Simulation summary

monoclinic ScVO<sub>4</sub> (C2/c), iridium substitutional on vanadium, substitution level 1/4 by r2SCAN (remark: doubtful) => ΔE<sub>sub</sub> 7.67 eV
hexagonal Pt<sub>2</sub>B (P6<sub>3</sub>/mmc), gold substitutional on platinum, substitution level 1/16 by r2SCAN => DOS within ~0.4 eV of E<sub>F</sub> 0.435 states/eV per atom
orthorhombic NbRhAs<sub>2</sub> (Pnma) by MACE-MPA-0 (machine-learned potential) => atomic volume 16.3 A^3/atom
cubic KTlLiRhF<sub>6</sub> (F-43m) by LDA => heat of formation -2.35 eV per atom
monoclinic CaNi<sub>4</sub>Ga<sub>8</sub> (C2/m), germanium substitutional on gallium (site 3 of 4), substitution level 1/16 by PBEsol => ΔE<sub>sub</sub> 0.43 eV
tetragonal Ti<sub>5</sub>Rh<sub>4</sub>Pd (P4/mmm) by HISS => computed E<sub>gap</sub> 0.00 eV
Sc3Rh2In3 (P-62m), (10-10) surface, 19.2 Å film by r2SCAN => mean nearest-neighbor separation 2.759 Å, height difference between the highest and lowest nuclei in the film 17.87 Å, smallest interatomic separation 2.546 Å
orthorhombic LaGe<sub>5</sub> (Immm) by r2SCAN => DOS within ~0.4 eV of E<sub>F</sub> 0.393 states/eV per atom
orthorhombic Ra<sub>4</sub>TeSH<sub>4</sub> (Cmmm) by HSE06 => heat of formation -1.03 eV per atom
Si5C2Sn3 (Cm) by HSE06 => DOS within ~0.4 eV of E<sub>F</sub> 0.182 states/eV per atom
Sc2HfCu, (110) film, about 9 Å thick (on the ordered crystal's own axes) by HSE06 => DOS within ~0.2 eV of E<sub>F</sub> 0.844 states/eV per atom
rhombohedral TaMo<sub>7</sub> (10-10) surface (R-3m), film thickness 6.4 Å by PET-OMat-S (machine-learned potential) => surface energy per unit area 2.98 J/m²
orthorhombic YbAuIn<sub>2</sub> (Cmcm) by r2SCAN (remark: doubtful: two programs disagree under PBEsol) => DOS within ~0.4 eV of E<sub>F</sub> 3.349 states/eV per atom
rhombohedral Mg<sub>2</sub>HfSnO<sub>6</sub> (R3), neutral magnesium-site vacancy (site 2 of 2), relative to the pure elements, supercell of 40 atoms by rev-vdW-DF2 (remark: doubtful: it includes the strain energy of another functional's geometry) => E<sub>f</sub> 9.04 eV
cubic NiSeS (001) surface (P2<sub>1</sub>3), film thickness 14.2 Å by HSE06 (remark: doubtful: it includes the strain energy of another functional's geometry) => surface energy per unit area -0.15 J/m²
tetragonal La<sub>2</sub>Zn<sub>4</sub>InGa<sub>3</sub> (P-4m2), neutral nitrogen at an interstitial site, periodic cell with 30 atoms by BEEF-vdW => DOS within ~0.4 eV of E<sub>F</sub> 0.333 states/eV per atom
cubic Hf<sub>4</sub>BN<sub>3</sub> (Pm-3m), neutral nitrogen-site vacancy, relative to the pure elements, supercell of 32 atoms by SG4 => E<sub>f</sub> 3.71 eV
orthorhombic InGaAsSb (Pmm2), neutral indium-on-arsenic antisite (site 3 of 3), periodic cell with 24 atoms by r2SCAN+D3(BJ)-ATM (remark: doubtful) => total magnetic moment per cell 0.296 μB, maximum local spin moment 0.036 μB
monoclinic Hf<sub>3</sub>PTe<sub>3</sub> (010) surface (P2<sub>1</sub>/m), film thickness 7.6 Å by vdW-DF-cx (remark: doubtful) => DOS within ~0.2 eV of E<sub>F</sub> 0.478 states/eV per atom
Mg2CdZn2Te5 (I-4m2), Sb substituting for Mg, 1 in 6 by HSE06 (remark: doubtful: the cells may differ in a second way, such as a distortion that only some of them made, so their differences needn't come from the stated change) => computed widest band gap in the vicinity of the Fermi level 0.963 eV, computed energy of the lowest unoccupied state relative to the highest occupied state 0.963 eV
tetragonal Hf<sub>4</sub>AlP (100) surface (I422), film thickness 16.3 Å by r2SCAN => DOS within ~0.2 eV of E<sub>F</sub> 0.465 states/eV per atom
magnetite (Fe<sub>3</sub>O<sub>4</sub>) by PBEsol => DOS within ~0.4 eV of E<sub>F</sub> 0.861 states/eV per atom, near-E<sub>F</sub> spin polarization -94.01 %, maximum local spin moment 3.148 μB; vs observed: ordered moment 3.7 μB (powder, for Fe, 298 K, B (octahedral) site, room temperature uncertain)
Ta5NbRh2 (P-4m2), neutral Ta vacancy (site 2 of 2), 32-atom cell by BEEF-vdW => DOS within ~0.4 eV of E<sub>F</sub> 0.788 states/eV per atom
monoclinic ZrSn<sub>3</sub>Te<sub>7</sub>S (Pm) by rev-vdW-DF2 => theoretical density 6.157 g/cm3, mean nearest-neighbor separation 2.880 Å, lattice parameter a 9.142 Å, lattice constant b 4.060 Å, c lattice constant 10.14 Å, β angle of the conventional unit cell 100.3 degrees